Calculated properties

Within HSE06 ΔSCF on r²SCAN+rVV10 geometries, a Ti atom (in Cl3Ti; bonded to 3 Cl, and to 2 O of the surface) of the adsorbed product of the step O-H* + TiCl4 → O-TiCl3* + HCl on hydroxylated wurtzite ZnO(10-10), with 3.0 terminal OH, 3.0 bridging OH and 3.0 H2O per nm² (coverage 0.75 per nm²) (remark: not checked against measurements; the product may have lower forms; less sure, as electrons probably drifted into a level that the hole pulls down; less sure for a transition metal in a compound) is found to have a XPS chemical shift of Ti 2p3/2 vs. Ti bonded to 4 Cl in TiCl4(g) of -2.99 eV.